Calculated properties

Cs6Ni2O5 (space group C2/m) was studied in r2SCAN, where its magnetization M equals 0.0 μ_B/atom.
BaSe2 (space group I4/mmm) was studied in PBEsol (remark: doubtful), where its static k value equals 13.
In2GaSb3 (space group P3m1) (-3% uniaxial strain along [0001], other dimensions held) was studied in PBEsol, where its density of states N(E) averaged over approximately E_F ± 0.2 eV equals 0.037 states/eV per atom, its energy relative to the unstrained structure equals 8.417 meV/atom and its σ (uniaxial, tension positive) equals -2.711 GPa.
Within BLYP+D3, Al3AsSb2 (space group P3m1) is found to have a volume per atom of 28 Å³ per atom.
Within LDA (VWN), Co2PtPd5 (space group P4/mmm) is found to have a magnetization M of 0.7 μ_B/atom.
Within SevenNet-l3i5 (machine-learned potential), PbAl2ZrO6 (space group Imm2) (-3% biaxial strain in the (010) plane) is found to have an energy relative to the unstrained structure of 17.28 meV/atom and a mean biaxial stress (tension positive) of -8.627 GPa.
Cs3LaBr6 (space group Fm-3m) was studied in PBEsol (remark: doubtful), where its m_h* (harmonic average over directions) equals 2.526 m0.
Within PBE, wurtzite AlAs (space group P6_3mc) (+2% biaxial strain in the (0001) plane) is found to have a lattice strain Δd/d_0 of the (0001) planes of -0.846 %.